Computed values

Compound  Case  Theory  Remark  (+3/+2) charge transition level above the VBM of In₀.₅Ga₀.₅As [eV]  (+3/+1) charge transition level above the VBM of In₀.₅Ga₀.₅As [eV]  (+2/+1) charge transition level above the VBM of In₀.₅Ga₀.₅As [eV]
an As vacancy near the interface of Al2O3 on As-terminated In0.5Ga0.5As(001)  9.7 Å into the In0.5Ga0.5As from interface 1, the upper As-terminated (001) face of In0.5Ga0.5As against Al2O3, at a site bonded to 2 Ga + 2 In  TASK  one site in one model; one charge is only metastable; the same calculation in HSE06 missed its lab check  -0.41  -0.65  -0.89